Simulation summary

With DFT-PBEsol, we obtain for Zr3IrCoNiAl3 [P-6] an average DOS within approximately ±0.4 eV of the Fermi level of 0.547 states/eV per atom.

With DFT (r2SCAN), we obtain for Sc4AsTeSeS [Imma] (Imma ordering, 100% unlike pairs) an average DOS within approximately ±0.4 eV of the Fermi level of 0.451 states/eV per atom and a total-energy difference E − E(ordered P2/m) of 6.183 meV/atom.

Calculations on In4Al3P5Bi2 [R3m] (keeping the In4Ga3P5Bi2 lattice) with DFT (r2SCAN) yield an average DOS within approximately ±0.4 eV of the Fermi level of 0.296 states/eV per atom.

Calculations on Pd2CuSn [Pmmn] with DFT-PBEsol yield an average DOS within approximately ±0.4 eV of the Fermi level of 0.372 states/eV per atom.